We ran r2SCAN+rVV10 on an antiparallel bilayer of GaS with its upper layer shifted 5/6 of the cell's long diagonal from AbbA AccA stacking (sites lettered from the bottom, anions in capitals, AbbA BaaB is at 1/3) (remark: not checked against measurements) and found that its energy relative to AbbA BaaB stacking is 40.71 meV per unit cell and its van der Waals gap (distance between facing atomic planes) is 3.541 Å.